Ta2LaCeS2 (space group P4mm, tetragonal) by MS2 => formation energy per atom -0.77 eV/atom
Bi2Sn2Ni3 (space group Cm, monoclinic) by PET-OMat-S (machine-learned potential) => volume 19.7 Å^3/atom
KCuCdS2 (space group I-4m2) by MACE-MPA-0 (machine-learned potential) => formation energy per atom -0.64 eV/atom
H2CaCdO2Cl2 (space group P3m1), 1 + 1 superlattice by PBE => electron effective mass 0.47 m_0
NbSc (space group P-3m1, trigonal), superlattice period 4 + 4 by PBE => volume 21.3 Å^3/atom
ZrS2, sheet, two layers, parallel, S over S by LDA => VBM depth below vacuum 6.73 eV
CrMoNi6 (space group P21/m), 2 + 2 superlattice by AM05 (remark: not the ground state) => N(E) within ~0.4 eV of E_F 1.011 states/eV per atom, max. atomic spin moment m_s 0.003 Bohr magnetons
SrO2 (space group I4/mmm, tetragonal) by SevenNet-0 (machine-learned potential) => formation energy per atom -1.91 eV/atom; vs experiment: formation enthalpy = -641.42 kJ/mol (298 K)
CdHgTe2 (space group P3m1) by PBEsol => length of lattice vector a 4.603 Å, lattice parameter c 7.542 Å, ρ 6.817 g/cm3, mean NN distance 2.820 Å, avg. distance from Cd to its 4 NNs 2.819 Å
TiSeTe, sheet, two layers, parallel, Se over Te by PBE+D3(BJ) => length of lattice vector a 3.574 Å, mean NN distance 2.609 Å, thickness d from the bottommost to the topmost atom 10.23 Å, center-to-center interlayer distance 6.917 Å
ordered InP0.5Sb0.25As0.25 (space group Pmm2, orthorhombic), superlattice period 2 + 2 by PBEsol => ρ 5.274 g/cm3, mean NN distance 2.607 Å, length of lattice vector a 4.303 Å, unit-cell parameter b 17.24 Å, lattice parameter c 6.094 Å, avg. distance from As to its 4 NNs 2.632 Å
MnFeCo4Ni2 (space group P3m1), 1 + 1 superlattice by r2SCAN (remark: doubtful: it includes the strain energy of another functional's geometry) => formation energy per atom 0.09 eV/atom
Al2GeI2, sheet, two layers, parallel, I over I by PBE+D3(BJ) => N(E) within ~0.2 eV of E_F 0.211 states/eV per atom, adhesion energy between the two layers 0.193 J/m²
SnZrS4 (space group P2/m, monoclinic) by PBE+D3(BJ) => avg. distance from S to its 3 NNs 2.579 Å
ordered ZnTe0.5Se0.5 (space group P3m1, trigonal) by r2SCAN => electron effective mass 0.13 m_0
ordered Cd0.25Hg0.25Zn0.5Se (space group P3m1, trigonal), superlattice period 1 + 1 by Stillinger-Weber (force field) => bulk modulus 60 GPa
ordered Si0.5Ge0.5S2 (space group Pccm, orthorhombic), superlattice period 1 + 1 by r2SCAN+rVV10 (remark: doubtful: it includes the strain energy of another functional's geometry) => formation energy per atom -0.61 eV/atom
ordered W0.5Mo0.5PSb0.5As0.5 (space group Cm, monoclinic), superlattice period 1 + 1 by rSCAN => N(E) within ~0.4 eV of E_F 0.393 states/eV per atom
AuIrNb6 (space group P-4m2, tetragonal), superlattice period 2 + 2 by vdW-DF-cx (remark: doubtful: it includes the strain energy of another functional's geometry) => formation energy per atom -0.25 eV/atom
ordered Cd0.5Mg0.25Zn0.25S0.5Se0.5 (space group P3m1, trigonal), superlattice period 2 + 2 by PBEsol => electron effective mass 0.13 m_0
In2AgNaSe4 (space group I-4, tetragonal), superlattice period 1 + 1 by MS2 (remark: doubtful: it includes the strain energy of another functional's geometry) => formation energy per atom -0.61 eV/atom
VMgAsP (space group P-3m1, trigonal), superlattice period 4 + 4 by PBE => ρ 4.386 g/cm3, mean NN distance 2.531 Å, length of lattice vector a 3.472 Å, lattice parameter c 26.29 Å, avg. distance from As to its 7 NNs 2.707 Å, avg. distance from P to its 7 NNs 2.581 Å
HfZrGeSiS2 (space group Pmm2), 1 + 1 superlattice by PBE (remark: doubtful: it includes the strain energy of another functional's geometry) => formation energy per atom -1.16 eV/atom
GaSrSi (space group Pmma, orthorhombic), superlattice period 1 + 1 by r2SCAN => formation energy per atom -0.50 eV/atom